Computed values

Task: estimate the HSE06 result for C on O's site next to C on Si's site in α-quartz SiO2 (P3221) (charge -1, spin 1/2, about C1 symmetry, nucleus: O with 2 Si at 1.60 to 1.63 Å, 2.84 Å from the atom with the most spin) (remark: this charge is never the stable one).
Answer: isotropic ¹⁷O hyperfine coupling a -14.5 MHz, axial ¹⁷O hyperfine coupling b (A∥ = a + 2b) -3.69 MHz, quadrupole coupling eQVzz/h of ¹⁷O -5.37 MHz, field-gradient asymmetry η 0.22, net spin on the atom (in its Voronoi cell) 0.023 electrons and net s spin on the atom (in its PAW sphere) 0.002 electrons

Q: What does PBEsol on HSE06 geometries give for Cu on Hf's site in HfZrO4 (Pc) (polar orthorhombic phase, Hf and Zr in alternate (001) planes, charge +2, spin 3/2, about C1 symmetry, nucleus: O with 1 Zr at 2.22 Å, 1 Hf at 2.25 Å and 1 O at 2.50 Å, with the most spin) (remark: a lower, rearranged state exists)?
A: The isotropic ¹⁷O hyperfine coupling a is -11.4 MHz, the axial ¹⁷O hyperfine coupling b (A∥ = a + 2b) is -34.1 MHz, the quadrupole coupling eQVzz/h of ¹⁷O is -11.7 MHz and the net spin on the atom (in its Voronoi cell) is 0.794 electrons.

Q: What does HSE06 give for a vacancy of O in alpha-Al2O3 (R-3c) (charge +1, spin 1/2, about C2 symmetry, nucleus: O with 4 Al at 1.83 to 2.02 Å, 3.48 Å from the atom with the most spin, mean of 2 alike)?
A: The isotropic ¹⁷O hyperfine coupling a is -11.5 MHz, the axial ¹⁷O hyperfine coupling b (A∥ = a + 2b) is -2.34 MHz, the quadrupole coupling eQVzz/h of ¹⁷O is 2.27 MHz, the field-gradient asymmetry η is 0.62, the net spin on the atom (in its Voronoi cell) is 0.023 electrons and the net s spin on the atom (in its PAW sphere) is 0.001 electrons.

Q: What does HSE06 give for a pair made of a hafnium-on-indium substitution and a vacancy on the zinc sublattice (Hf_In–V_Zn) in InGaZnO4 (P2/m) (Ga and Zn ordered in rows, charge 0, spin 1/2, on the In site with 6 O at a mean 2.19 Å, about C1 symmetry, nucleus: O with 1 Ga at 1.89 Å and 1 Zn at 1.99 Å, with the most spin) (remark: this charge is never the stable one)?
A: The isotropic ¹⁷O hyperfine coupling a is -47.2 MHz, the axial ¹⁷O hyperfine coupling b (A∥ = a + 2b) is -128 MHz, the quadrupole coupling eQVzz/h of ¹⁷O is -13.9 MHz, the field-gradient asymmetry η is 0.41, the net spin on the atom (in its Voronoi cell) is 0.858 electrons and the net s spin on the atom (in its PAW sphere) is 0.012 electrons.

Task: estimate the PBEsol on HSE06 geometries result for W on Hf's site in monoclinic HfO2 (P21/c) (charge -2, spin 1, about C1 symmetry, nucleus: O with 3 Hf at 2.06 to 2.13 Å, 2.8 Å from the atom with the most spin) (remark: this charge is never the stable one).
Answer: isotropic ¹⁷O hyperfine coupling a -12.4 MHz, axial ¹⁷O hyperfine coupling b (A∥ = a + 2b) -1.33 MHz, quadrupole coupling eQVzz/h of ¹⁷O 0.68 MHz and net spin on the atom (in its Voronoi cell) 0.037 electrons

Q: What does DD-PBE0 on HSE06 geometries give for a pair made of an oxygen-on-nitrogen antisite defect and hydrogen at an interstitial site (O_N–H_i) in sinoite (Si2N2O) (charge +1, spin 1/2, about C1 symmetry, nucleus: O with 2 Si at 1.62 to 1.63 Å, 2.81 Å from the atom with the most spin) (remark: this charge is never the stable one)?
A: The isotropic ¹⁷O hyperfine coupling a is -0.34 MHz, the axial ¹⁷O hyperfine coupling b (A∥ = a + 2b) is -1.05 MHz, the quadrupole coupling eQVzz/h of ¹⁷O is -5.41 MHz and the net spin on the atom (in its Voronoi cell) is 0.005 electrons.

Q: What does PBEsol on HSE06 geometries give for a pair made of a nitrogen-on-oxygen substitution and hydrogen at an interstitial site (N_O–H_i) in monoclinic ZrO2 (charge +1, spin 1/2, on the O site with 3 Zr at a mean 2.09 Å, about C1 symmetry, nucleus: O with 3 Zr at 2.07 to 2.15 Å, 2.67 Å from the atom with the most spin) (remark: this charge is never the stable one)?
A: The isotropic ¹⁷O hyperfine coupling a is -2.37 MHz, the axial ¹⁷O hyperfine coupling b (A∥ = a + 2b) is -4.20 MHz, the quadrupole coupling eQVzz/h of ¹⁷O is 0.63 MHz and the net spin on the atom (in its Voronoi cell) is 0.025 electrons.

Task: estimate the PBEsol on HSE06 geometries result for a cobalt-on-zinc substitution (Co_Zn) in B4 ZnO (charge +1, spin 2, about Cs symmetry, nucleus: O with 1 Co at 1.89 Å and 3 Zn at 2.02 to 2.03 Å, 1.89 Å from the atom with the most spin, mean of 3 alike) (remark: not a gapped ground state in this method).
Answer: isotropic ¹⁷O hyperfine coupling a -12.7 MHz, axial ¹⁷O hyperfine coupling b (A∥ = a + 2b) -3.28 MHz and net spin on the atom (in its Voronoi cell) 0.217 electrons